{"compound": "CuNi3", "space_group": "R-3m, rhombohedral", "method": "r2SCAN meta-GGA", "plasma frequency [eV]": 6.05, "root-mean-square Fermi velocity [×10⁵ m/s]": 3.86, "ρ_0λ product [×10⁻¹⁶ Ω m²]": 6.39, "minimum plasma frequency [eV]": 5.83, "ħω_p (max) [eV]": 6.48, "product of resistivity and electron mean free path along the most favourable axis [×10⁻¹⁶ Ω m²]": 5.45}
{"compound": "Br6IrKNa", "space_group": "P312, trigonal", "method": "r²SCAN+rVV10", "worst-axis resistivity scaling figure of merit ρ_0 × λ [×10⁻¹⁶ Ω m²]": 143, "charge-current spin polarization P_j [%]": -100}
{"compound": "CaMg2MoN4", "space_group": "Pmn2_1, orthorhombic", "method": "r2SCAN meta-GGA", "E_f [eV atom⁻¹]": -1.07}
{"compound": "Au2Pd2Zn", "space_group": "I4/mmm, tetragonal", "method": "r2SCAN meta-GGA", "C11 [GPa]": 203, "C12 [GPa]": 126, "C13 [GPa]": 151, "C33 [GPa]": 188, "C44 [GPa]": 63.9, "C66 [GPa]": 48.8}
{"compound": "AgCu3Pd12", "space_group": "P4/mmm, tetragonal", "method": "r2SCAN meta-GGA", "unscreened Drude plasma energy [eV]": 6.22, "smallest eigenvalue of the unscreened plasma frequency tensor [eV]": 6.05, "energy of the lowest-lying plasmon [eV]": 7.54, "plasmonic quality factor −ε_1/ε_2 at 633 nm": 0.71, "fraction of incident sunlight absorbed by an opaque specimen [%]": 27, "daylight transmission at 10 nm thickness [%]": 24}
{"compound": "InRu2Y2", "space_group": "P4/mbm, tetragonal", "method": "r2SCAN meta-GGA", "E_f [eV atom⁻¹]": -0.40}
{"compound": "RbS4Sn", "space_group": "P2_1/c, monoclinic", "method": "r²SCAN+rVV10", "C46 [GPa]": 6.1}
{"compound": "Cu6NbTe8Ti", "space_group": "P-4m2, tetragonal", "method": "r²SCAN+rVV10", "C11 [GPa]": 59.3, "C12 [GPa]": 22.6, "C13 [GPa]": 22.5, "C33 [GPa]": 61.6, "C44 [GPa]": 20.2, "C66 [GPa]": 19.2}
{"compound": "MoSiY", "space_group": "Pnma, orthorhombic", "method": "r2SCAN meta-GGA", "plasma frequency [eV]": 2.73, "root-mean-square Fermi velocity [×10⁵ m/s]": 3.21, "ρ_0λ product [×10⁻¹⁶ Ω m²]": 22.4, "minimum plasma frequency [eV]": 2.17, "ħω_p (max) [eV]": 3.31, "product of resistivity and electron mean free path along the most favourable axis [×10⁻¹⁶ Ω m²]": 14.5}
{"compound": "AgBa4Cu3", "space_group": "Pmm2, orthorhombic", "method": "r2SCAN meta-GGA", "Fermi-level DOS projected onto Ba 5d orbitals (per eV per Ba atom)": 0.97, "Fermi-level DOS projected onto Cu 3d orbitals (per eV per Cu atom)": 0.057, "Fermi-level DOS projected onto Ag 4d orbitals (per eV per Ag atom)": 0.032}
{"compound": "C2InSbTi4", "space_group": "P-6m2, hexagonal", "method": "r2SCAN meta-GGA", "C11 [GPa]": 264, "C12 [GPa]": 99.6, "C13 [GPa]": 68.9, "C33 [GPa]": 264, "C44 [GPa]": 91.9}
{"compound": "GaIrNi3", "space_group": "P2_1/c, monoclinic", "method": "r2SCAN meta-GGA", "E_f [eV atom⁻¹]": -0.17}
{"compound": "As4Ti4Zr3", "space_group": "Immm, orthorhombic", "method": "r2SCAN meta-GGA", "worst-axis resistivity scaling figure of merit ρ_0 × λ [×10⁻¹⁶ Ω m²]": 23.2}
{"compound": "Au6InSr2", "space_group": "P-3m1, trigonal", "method": "r2SCAN meta-GGA", "V_zz at the Sr nucleus [×10²¹ V/m²]": -1.80, "EFG asymmetry (Sr)": 0.00, "magnitude of the Sr quadrupole coupling constant [MHz]": 13.3, "Sr NQR frequency ν_NQR (highest line) [MHz]": 2.22, "V_zz at the In nucleus [×10²¹ V/m²]": -1.25, "EFG asymmetry (In)": 0.00}
{"compound": "Fr2NiPo2", "space_group": "Immm", "method": "r²SCAN shifted to the HSE06 gap + spin-orbit coupling", "a-axis refractive index at 589 nm": 4.33, "refractive index for 589 nm light polarised parallel to the b-axis": 3.44, "refractive index along the c axis at 589 nm": 2.45}
{"compound": "Ce2NiS4", "space_group": "P2_1/m, monoclinic", "method": "r2SCAN meta-GGA", "V_zz at the Ni nucleus [×10²¹ V/m²]": -7.31, "EFG asymmetry (Ni)": 0.41, "magnitude of the Ni quadrupole coupling constant [MHz]": 28.6, "Ni NQR frequency ν_NQR (highest line) [MHz]": 14.7}
{"compound": "AgHf4In3", "space_group": "I4/mmm, tetragonal", "method": "r2SCAN meta-GGA", "E_f [eV atom⁻¹]": -0.18}
{"compound": "Ti6CuP2", "space_group": "P-62m", "method": "r2SCAN meta-GGA", "reflectance at a wavelength of 450 nm [%]": 51, "reflectance at a wavelength of 550 nm [%]": 53, "reflectance at a wavelength of 633 nm [%]": 56, "reflectance at a wavelength of 650 nm [%]": 56}
{"compound": "NbO6PaSr", "space_group": "P-31c, trigonal", "method": "r²SCAN shifted to the HSE06 gap", "long-wavelength limit of the optical refractive index n_∞": 1.99, "optical permittivity ε_opt": 3.95, "real part of the complex refractive index at 589 nm": 2.03, "birefringence Δn at long wavelengths": 0.191, "optical anisotropy Δn (589 nm)": 0.211, "Abbe no.": 30}
{"compound": "Au2BiSb", "space_group": "Pmmn, orthorhombic", "method": "r²SCAN+rVV10", "imaginary dielectric function ε_2 (interband only) at 0.5 eV": 97, "imaginary dielectric function ε_2 (interband only) at 0.75 eV": 58, "imaginary dielectric function ε_2 (interband only) at 1 eV": 30, "imaginary dielectric function ε_2 (interband only) at 1.25 eV": 21, "imaginary dielectric function ε_2 (interband only) at 1.5 eV": 18, "imaginary dielectric function ε_2 (interband only) at 2 eV": 16}
{"compound": "PtRhSi2Y", "space_group": "I-4m2, tetragonal", "method": "r2SCAN meta-GGA", "imaginary dielectric function ε_2 (interband only) at 0.5 eV": 50, "imaginary dielectric function ε_2 (interband only) at 0.75 eV": 36, "imaginary dielectric function ε_2 (interband only) at 1 eV": 28, "imaginary dielectric function ε_2 (interband only) at 1.25 eV": 29, "imaginary dielectric function ε_2 (interband only) at 1.5 eV": 25, "imaginary dielectric function ε_2 (interband only) at 2 eV": 15}
{"compound": "C13H9BrOS", "space_group": "P2_1, monoclinic", "method": "r²SCAN+rVV10", "mean atoms-in-molecules (AIM) basin volume for C [Å^3]": 10.9, "mean atoms-in-molecules (AIM) basin volume for H [Å^3]": 6.2, "mean atoms-in-molecules (AIM) basin volume for O [Å^3]": 18.8, "mean atoms-in-molecules (AIM) basin volume for S [Å^3]": 24.8, "mean atoms-in-molecules (AIM) basin volume for Br [Å^3]": 34.0}
{"compound": "MoNiZr2", "space_group": "P4/mmm, tetragonal", "method": "r2SCAN meta-GGA", "absorption cross section per unit volume of a small sphere in water from 400 to 700 nm [μm²/μm³]": 12, "absorption cross section per unit volume of a small sphere in water from 700 to 1350 nm [μm²/μm³]": 4.4}
{"compound": "cesium tetrathioarsenate (Cs3AsS4)", "space_group": "I-43m, cubic", "method": "r²SCAN+rVV10", "energy above the hull (EAH) [meV/atom]": 78, "cohesive energy per atom [eV atom⁻¹]": 3.25, "ρ [g/cc]": 3.54}